A free-standing 2D crystal of ordered In$_{0.5}$Ga$_{0.5}$S was studied in DFT (PBEsol) (remark: doubtful), where its electron affinity equals 4.5 eV.
Within DFT (PBE), a sheet of ZrSnS4 is found to have an electron affinity of 6.3 eV.
A free-standing 2D crystal of PtS$_{2}$ (platinum disulfide) was studied in HSE06 hybrid DFT, where its electron affinity equals 4.3 eV.
Within r2SCAN meta-GGA, a free-standing 2D crystal of BN (boron nitride) (-1.5% biaxial strain in its plane) is found to have an electron affinity of 0.8 eV.
A free-standing 2D crystal of Sn$_{2}$GeS$_{6}$ was studied in DFT-LDA, where its electron affinity equals 5.5 eV.
Within PBE0, a free-standing 2D crystal of PbO (lead(II) oxide) (+3% biaxial strain in its plane) is found to have an electron affinity of 1.5 eV.
Within DFT (PBEsol), a sheet of CaI2 is found to have an electron affinity of 2.9 eV.
Within DFT-LDA, a sheet of Sc2Te3 (+2% uniaxial strain along a shortest lattice vector) is found to have an electron affinity of 5.0 eV.
A sheet of ZrTe2 (+6% biaxial strain in its plane) was studied in r2SCAN meta-GGA, where its electron affinity equals 4.9 eV.
Within HSE06 hybrid DFT, a free-standing 2D crystal of InSe (indium monoselenide) (+1% biaxial strain in its plane) is found to have an electron affinity of 4.4 eV.
Within HSE06@PBE, a free-standing 2D crystal of GeAsSe (+2% uniaxial strain in its plane, at right angles to a shortest lattice vector) is found to have an electron affinity of 3.7 eV.
A sheet of SnSSe (-1.2% uniaxial strain along a shortest lattice vector) was studied in PBEsol+SOC (remark: doubtful), where its electron affinity equals 5.4 eV.